Calculations on the (001) surface of KCaBr3 (Pnma) with r²SCAN+rVV10 yield a surface energy of 0.35 J/m2.
Calculations on BCePt4(11-23) (P6/mmm) with DFT (r2SCAN) yield a surface energy of 1.61 J/m2.
With r²SCAN+rVV10, we obtain for N4Sc2Zr3 (P-3m1) (remark: the magnetic order is undecided) a magnetization M of 0.05 μB/atom.
Calculations on the (31-2) surface of Pb5Cu10Hg3Zn2S20 (C2) with DFT (r2SCAN) yield a surface energy of 0.33 J/m2.
Calculations on orthorhombic Cu2S4SiZn with r²SCAN+rVV10, with faces that a learned potential relaxed and DFT didn't yield a 5 nm particle formation energy from slabs optimized with a machine learning potential rather than DFT of -0.596 eV per atom.
With DFT (r2SCAN), we obtain for MoO3Y (Pnma) a ΔEf of -2.81 eV per atom.
With r²SCAN+rVV10, we obtain for B2CaO6Zr (R-3) a bulk modulus K of 127 GPa.
With r²SCAN+rVV10, we obtain for a neutral vacant copper site in CuHgInTe3 (C2221) a net moment change per monovacancy (ΔM_vac) of 0.00 μB.
With HSE06+D3, we obtain for ordered Sb2Te0.75S2.25 (P-1) a ΔEf of -0.23 eV per atom.
Calculations on Ni3Sb4Th3 (I-43d) with HSE06+D3 yield a cell volume per atom of 20.9 Å3/atom.
With DFT (LDA), we obtain for Hf3Ir (I-42m) (compare: mixture) a LDA equilibrium volume of 19.02 Å3/atom, an energy of formation ΔEf (DFT-LDA) of -0.538 eV per atom and a largest magnetic moment on any atom from DFT-LDA of 0.00 μB.
Calculations on Cd2MgNi2Tb2(151) (Cmmm) (no spin) with DFT (r2SCAN) yield a work function of 3.44 eV.
Calculations on the (001) surface of CaRhGe (P4/nmm) with DFT (r2SCAN) yield an Ead of H using r²SCAN of -0.20 eV, a *CH3 adsorption energy ΔE from r2SCAN of 0.55 eV and a r²SCAN adsorption energy difference ΔE_H − ΔE_CH3 of -0.74 eV.
Calculations on AgAl2CuSe4(101) (I-4) with DFT (r2SCAN) yield a surface energy of 0.41 J/m2.
Calculations on Pd2SiY(211) (Pnma) with DFT (r2SCAN) yield a surface energy of 1.43 J/m2.
Calculations on BiLiO6Si2 (C2/c) with DD-r²SCANH with spin-orbit coupling yield a DD-r²SCANH Eg(min. direct) − Eg(fundamental) of 0.00 eV.